With r2SCAN+U, we obtain for K4NaNp3O8 [R-3m] a computed band gap of 0.0 eV.
Calculations on TlPdPuSe₃ [No. 63] with r2SCAN+rVV10 yield a computed band gap of 0.0 eV.
Calculations on SrGaTeO₅ [No. 15] with HSE yield a computed band gap of 0.0 eV.
With r2SCAN+rVV10, we obtain for RbCuScBr₆ [No. 1] a computed band gap of 0.9 eV.
With HSE, we obtain for Y₂V₂O₇ [No. 2] a computed band gap of 1.6 eV.
Calculations on LaRhPtGe₂ [No. 129] with HSE yield a computed band gap of 0.0 eV.
Calculations on Bi₃Se₂S₂Cl [No. 12] with HSE yield a computed band gap of 0.9 eV.
With r²SCAN, we obtain for Mg₂Ni₄ZnGe₃ [No. 115] a computed band gap of 0.0 eV.
With HSE, we obtain for FeHfF₆ [No. 2] a computed band gap of 4.2 eV.
With HSE, we obtain for C₁₇H₁₄O₃S [No. 2] a computed band gap of 3.8 eV.
Calculations on type-II clathrate Ge with r²SCAN yield a computed band gap of 1.1 eV.
With HSE, we obtain for Ca₂CrF₈ [No. 2] a computed band gap of 3.2 eV.
Calculations on Tl₂CrCl₄ [No. 139] with r2SCAN+U+rVV10 yield a computed band gap of 0.0 eV.
Calculations on ScCl₅ [No. 10] with HSE yield a computed band gap of 3.8 eV.
With HSE, we obtain for AgHg₂TcF₆ [No. 10] a computed band gap of 0.0 eV.
Calculations on Rb4Ce3CrS8 [R-3m] with r2SCAN+rVV10 yield a computed band gap of 0.0 eV.
Calculations on TiAs₂Te₆ [No. 12] with HSE yield a computed band gap of 0.0 eV.
Calculations on K₂MgSnBr₆ [No. 14] with r2SCAN+rVV10 yield a computed band gap of 3.1 eV.
With HSE, we obtain for CsKAgF6 [C2] a computed band gap of 2.2 eV.
Calculations on Pb(HF₂)F₃ [No. 15] with HSE yield a computed band gap of 4.3 eV.
With HSE, we obtain for CoTcF₆ [No. 148] a computed band gap of 3.8 eV.
With r2SCAN+rVV10, we obtain for Cs₂Ce₂PaSe₆ [No. 12] a computed band gap of 0.8 eV.
With HSE, we obtain for Ga8As7P [F-43m] a computed band gap of 1.5 eV.
Calculations on SiTe [No. 5] with HSE yield a computed band gap of 0.9 eV. Measurements on SiTe (amorphous) find an optical gap of 1.24 eV (mobility edge to mobility edge transition, pump-probe reflectivity).